Computed values

DFT-r2SCAN gives MgAg$_{2}$In$_{2}$ (space group Pmmn, #59) a mean Bader basin volume (Mg) of 7.0 Å³, a mean Bader basin volume (Ag) of 25.1 Å³ and a mean Bader basin volume (In) of 25.0 Å³.
r2SCAN+rVV10 predicts that C$_{21}$H$_{15}$N$_{3}$O (space group P$\bar{1}$, #2) has a mean Bader basin volume (C) of 10.0 Å³, a mean Bader basin volume (H) of 6.4 Å³, a mean Bader basin volume (O) of 14.4 Å³ and a mean Bader basin volume (N) of 14.9 Å³.